Calculated properties

| crystal | symmetry | system | functional | remark | result | expt. |
|---|---|---|---|---|---|---|
| lanthanum zinc germanide LaZnGe | P6_3/mmc, No. 194 | - | rev-vdW-DF2 | - | B0 72 GPa | - |
| Y3P2Bi | P-3m1, No. 164 | external pressure of 1 GPa | r2SCAN | - | mean atomic volume 25.1 Å^3/atom | - |
| La2AsN | P4/mmm, No. 123 | - | PBEsol+D3 | - | mean atomic volume 23.4 Å^3/atom | - |
| indium gallium aluminum phosphide In3GaAl3P7 | R3m, No. 160 | biaxially strained by -2% in the (0001) plane | PBEsol | - | mean atomic volume 21.8 Å^3/atom | - |
| HgCd5Se3Te3 | P3m1, No. 156 | - | MN12-SX | - | calculated lowest direct bandgap 0.621 eV | - |
| orthorhombic ZnGeN2 | Pna2_1, No. 33 | +2.25% strain along [100], no Poisson relaxation | mBJ | - | hole eff. mass (directional harmonic avg.) 0.629 m0 | - |
| titanium nickel sulfide Ti3NiS6 | R-3, No. 148 | biaxially strained by -0.8% in the (0001) plane | PBEsol+DMFT | - | calculated VBM–CBM gap 0.00 eV | unstrained Ni0.3333TiS2 (alloy): band gap 0 eV (a metal, no gap) |
| Be3Ba3As2PH3 | R3, No. 146 | biaxially strained by +2.4% in the (10-10) plane | PBEsol | - | mean atomic volume 18.2 Å^3/atom | - |
| CdI2-type VTe2 | - | +1% strain along [0001], no Poisson relaxation | PBEsol+DMFT | - | maximum long-time d-shell magnetic moment in the paramagnetic phase 0.953 Bohr magnetons; maximum instantaneous local moment of a d shell 2.124 Bohr magnetons; quasiparticle mass enhancement 1/Z 1.908 | - |
| W-Pt compound WPt5 | P4/mmm, No. 123 | - | WC | doubtful: it includes the strain energy of another functional's geometry | formation energy -0.15 eV/atom | - |
| chromium aluminum fluoride CrAlF6 | P4/mmm, No. 123 | P4/mmm ordered phase, 33% dissimilar pairs | HSE06 | - | calculated VBM–CBM gap 3.96 eV | - |
| ordered Mg1.5Zn0.5Au | Cmmm, No. 65 | - | SevenNet-l3i5 (machine-learned potential) | - | wavenumber of the lowest-lying optical phonon at the Brillouin zone centre (negative if imaginary) -27.53 cm-1 | - |